Calculated properties

formula & space group & case & observed & functional & result \\
\hline
Sr2Zn4Ga3Ge & C222 & neutral Ga-on-Zn antisite (site 1 of 3), 30-atom cell & - & GGA-PBEsol & DOS within ~0.4 eV of E$_F$ 0.324 states/eV per atom \\
Al$_2$Os & No. 139 & (001)-oriented surface, 16.6 Å film & - & rSCAN & calculated band gap 0.00 eV \\
W & Pm-3n & (110) surface, 8.0 Å film & W (Im-3m): mean surface energy 2.9 J/m² & r²SCAN & E$_{surf}$ 3.85 J m⁻² \\
ordered W$_{0.5}$Mo$_{0.5}$STe & No. 164 & Br-on-Te substitution (Br$_\text{Te}$) (site 2 of 2), 25% Br & - & HSE & calculated gap between the highest occupied and lowest unoccupied levels 0.000 eV \\